Computed values

Neutral interstitial O in ordered Sc0.8In0.2N [C2/m, #12] (30-atom supercell, elemental reference states) was studied in DFT-PBEsol, where its defect formation energy equals 0.82 eV.
A neutral vacancy on the O sublattice (next to 1 Ge and 2 Sn) in Sn2GeSiO8 [Cmmm, #65] (24-atom supercell, elemental reference states) was studied in SevenNet-l3i5 (machine-learned potential), where its defect formation energy equals 3.82 eV.
Within DFT-PBEsol, a neutral vacancy on the As sublattice (site 2 of 5) in ordered In0.8Ga0.2As [Cm, #8] (30-atom supercell, elemental reference states) is found to have a defect formation energy of 2.18 eV.
Within DFT-PBEsol, a neutral vacancy on the Si sublattice (site 3 of 3) in GeSi3C3Sn [P3m1, #156] (32-atom supercell, elemental reference states) is found to have a defect formation energy of 4.01 eV.
Within MACE-MPA-0 (machine-learned potential), a neutral vacancy on the Y sublattice in YAl2N3 [P-3m1, #164] (24-atom supercell, elemental reference states) is found to have a defect formation energy of 5.17 eV.
A neutral vacancy on the Te sublattice in ordered WS1.5Te0.5 [P3m1, #156] (24-atom supercell, elemental reference states) was studied in PET-OMat-S+D3(BJ) (machine-learned potential), where its defect formation energy equals 1.87 eV.
A neutral Ca vacancy (next to 16 Al) in Ca2CuAl7 [P4mm] (40-atom cell, from the pure elements) was studied in DFT-PBEsol, where its defect formation energy equals 2.76 eV.
A neutral Si vacancy in stishovite (SiO2) [P42/mnm] (24-atom cell, O-rich) was studied in DFT-PBE, where its defect formation energy equals 5.61 eV.
Within AM05, a neutral Pb-on-Ca antisite in CaPbB4C4 [I422] (40-atom cell, from the pure elements) (remark: doubtful: it includes the strain energy of another functional's geometry) is found to have a defect formation energy of 3.49 eV.
A neutral vacancy on the As sublattice in In2Ga2AsP3 [R3m, #160] (32-atom supercell, elemental reference states) was studied in MACE-MPA-0 (machine-learned potential), where its defect formation energy equals 1.28 eV.
A neutral In-on-As antisite defect (site 3 of 3) in ordered InP0.4As0.6 [Cm, #8] (30-atom supercell, elemental reference states) was studied in SevenNet-0 (machine-learned potential), where its defect formation energy equals 1.34 eV.
A neutral F interstitial in lonsdaleite (C) [P63/mmc] (72-atom cell, from the pure elements) was studied in DFT-PBEsol, where its defect formation energy equals 11.61 eV.